Calculated properties

WMoS4 [Cmm2], F atom occupying a S lattice site, site 4e at 0 0.12 0.33; HSE06 hybrid DFT; trap level Et − Ev (0/-): 1.27 eV; trap depth Ec − Et (0/-): 0.26 eV
Hg2GeSiAs4 [I-4], vacancy on the Ge sublattice; HSE06 hybrid DFT (remark: further charges may be stable); trap level Et − Ev (2+/0): 0.06 eV; trap depth Ec − Et (2+/0): 0.03 eV
CuGa3As2Te2 [P-4m2], H interstitial; HSE06 hybrid DFT; trap level Et − Ev (+/-): 0.45 eV; trap depth Ec − Et (+/-): 0.48 eV
Cd4SeS3 [R3m], interstitial Se; r2SCAN+rVV10 with HSE06 band edges; trap level Et − Ev (2+/+): 0.06 eV; trap depth Ec − Et (2+/+): 1.66 eV; trap level Et − Ev (+/0): 0.21 eV; trap depth Ec − Et (+/0): 1.50 eV
Cu2CdGeTeSe3 [Cm], Sb atom occupying a Ge lattice site; HSE06 hybrid DFT; trap level Et − Ev (+/0): 0.62 eV; trap depth Ec − Et (+/0): 0.18 eV
Li4UO5 [I4/m], Ce on Li's site; r2SCAN with HSE06 band edges (remark: further charges may be stable); trap level Et − Ev (2+/+): 2.54 eV; trap depth Ec − Et (2+/+): 1.50 eV
Cu2InBSe4 [I-4], Se on In's site; HSE06 hybrid DFT; trap level Et − Ev (+/0): 0.17 eV; trap depth Ec − Et (+/0): 1.54 eV; trap level Et − Ev (0/-): 1.01 eV; trap depth Ec − Et (0/-): 0.70 eV; trap level Et − Ev (-/2-): 1.12 eV; trap depth Ec − Et (-/2-): 0.59 eV
La3SbO3 [C2/m], Te on Sb's site; DD-RSH-CAM; trap level Et − Ev (+/0): 0.75 eV; trap depth Ec − Et (+/0): 0.67 eV; trap level Et − Ev (0/-): 0.94 eV; trap depth Ec − Et (0/-): 0.48 eV